First-principles data

HSE06 on r2SCAN geometries predicts that a Ga atom (bonded to 4 O; 3.22 Å from the defect) at interstitial H (charge -1; as H on metal; nearest metals Zn at 1.8 Å, In at 2.0 Å, Ga at 2.8 Å, Ga at 3.1 Å and In at 3.2 Å) in amorphous InGaZnO4 (remark: such values missed their lab check; a learned potential made the glass; usually not the lowest form at this charge) has a C_Q(⁷¹Ga) of 19.3 MHz.